Mg5SeS4 in I4/mmm, at 300 K / r2SCAN meta-GGA / median mean free path of heat carriers: 37 nm / median speed of heat-carrying phonons: 3.7 km s⁻¹ / median relaxation time of heat-carrying phonons: 10 ps
Ga2AlCrO6 in R3, at 600 K / r²SCAN+U / median mean free path of heat carriers: 31 nm / median speed of heat-carrying phonons: 4.5 km s⁻¹ / median relaxation time of heat-carrying phonons: 5.8 ps
Ca6P3N in R-3, at 600 K / r²SCAN+rVV10 / median mean free path of heat carriers: 21 nm / median speed of heat-carrying phonons: 2.9 km s⁻¹ / median relaxation time of heat-carrying phonons: 7.2 ps
orthorhombic Ba2MnS3 in Pnma, orthorhombic, at a temperature of 600 K / r²SCAN+rVV10 / median mean free path of heat carriers: 20 nm / median speed of heat-carrying phonons: 2.2 km s⁻¹ / median relaxation time of heat-carrying phonons: 7.5 ps